Calculated properties

## fluorinated wurtzite ZnO(0001), with 5.6 bridging F per nm², surface Zn atom (bonded to 3 O and F; 1.3 Å below the surface's top heavy atom; one of 6 alike)
HSE06 ΔSCF on r²SCAN+rVV10 geometries results
remark: its lab check passed, but had no case like this; the slab has an unscreened polarization field; the slab's own field lowers the top's lines by roughly 0.2 eV against the substrate's
Zn 2p3/2 BE shift from the substrate signal: 0.39 eV

## clean amorphous InGaZnO4 surface, surface Zn atom (bonded to 3 O, and to N of the adsorbate; 1.6 Å below the adsorbate-free surface's top heavy atom) beside intact adsorbed HNMe2, surface coverage 0.86 nm⁻²
PBEsol ΔSCF on r²SCAN+rVV10 geometries results
remark: its lab check passed, but had no case like this; one small patch, and a learned potential made the glass
Zn 2p3/2 BE shift from the substrate signal: 0.21 eV